We ran r2SCAN meta-GGA on GaAu$_{6}$Li$_{2}$ (P4$_{2}$/mnm) and found that its cell volume per atom is 16.1 Å3/atom.

When Al4GeSb2Te (I-42m) is calculated with Boltzmann equation in r2SCAN+rVV10, the relative coherence contribution to the lattice thermal conductivity at 300 K (BTE, r2SCAN) is 0.32 %, the lattice thermal conductivity anisotropy ratio κ$_{max}$/κ$_{min}$ at 300 K (BTE, r2SCAN) is 1.07, the smallest principal value of the lattice thermal conductivity tensor at 300 K from the Boltzmann transport equation with r²SCAN is 27.05 W/m·K, the mean ratio of phonon line width to phonon frequency at 300 K (DFT-BTE, r2SCAN) is 0.49 % and the mean κ$_{lat}$ at T = 300 K obtained by solving the phonon Boltzmann equation with r2SCAN force constants is 28.22 W/m·K.